- W-4Re (ε$_{glide}$ = −1%): PBE in a virtual crystal (remark: counted from the easy core) hard-core energy E$_{hard}$ 133 meV per b